DFT-PBE gives trigonal InSc2N3 (space group P-3m1, trigonal) a formation energy of -1.2 eV/atom.
DFT-PBE predicts that CoNiAl2 (space group P4/mmm) has a formation energy of -0.6 eV/atom.